Computed values

According to rev-vdW-DF2//r²SCAN+rVV10, the reaction Zn(DME)* + 2 F* → Zn vacancy + ZnF2(DME)(g) (DME = 1,2-dimethoxyethane) at a top Zn atom (originally bonded to 5 F) on ZnF2(110) surface (1.65 nm² cell) (remark: not checked against measurements) has an energy cost of releasing the etch product from the surface into the gas phase of 3.85 eV.
At the HSE06-D3(BJ)//r²SCAN+rVV10 with a ωB97M-V cluster correction level, the reaction O-Ta(NMe2)4* + H2O2 → O-Ta(NMe2)3(OOH)* + HNMe2 (co-reactant's ligand exchange; following O-H* + Ta(NMe2)5 → O-Ta(NMe2)4* + HNMe2; the grafted Ta is bonded to one O of the surface) on α-cristobalite SiO2(101) surface with 4.9 single silanol groups/nm² (1.63 nm² cell) (remark: r2SCAN+rVV10 missed its lab check on barriers; a lower path may exist) shows an E_act (adsorbed reactants → TS) of 0.43 eV, a ΔETS (vs. separated reactants) of -0.29 eV, a reverse barrier from the adsorbed products of 1.44 eV and an effective barrier with desorption included (largest climb from any state to a later one along the reaction path) of 1.27 eV.
According to G0W0@ωB97X-D3(BJ)//ωB97X-D3(BJ), gaseous Mo(EtCp)(NO) (name: (ethylcyclopentadienyl)(nitrosyl)molybdenum) (remark: not checked against measurements; a ground state's spin is unsure) has a binding energy of occupied level 19 counted down from the HOMO, degenerate levels counted once of 15.1 eV, a binding energy of occupied level 20 counted down from the HOMO, degenerate levels counted once of 15.4 eV, a binding energy of occupied level 21 counted down from the HOMO, degenerate levels counted once of 15.4 eV, a binding energy of occupied level 22 counted down from the HOMO, degenerate levels counted once of 17.0 eV, a binding energy of occupied level 23 counted down from the HOMO, degenerate levels counted once of 18.0 eV and a binding energy of occupied level 24 counted down from the HOMO, degenerate levels counted once of 18.3 eV.
At the DFT (r2SCAN) level, an O atom (bonded to 3 In and 1 Zn; 3.24 Å from the defect) at interstitial H (charge -1; as H on metal; nearest metals In at 1.9 Å, In at 2.0 Å, Zn at 2.9 Å, In at 3.1 Å and In at 3.1 Å) in amorphous In-Zn-O with In:Zn = 2:1 (remark: such values missed their lab check; a learned potential made the glass; usually not the lowest form at this charge) shows a ¹⁷O quadrupole coupling constant (C_Q) of 2.55 MHz and an EFG asymmetry parameter η of 0.55.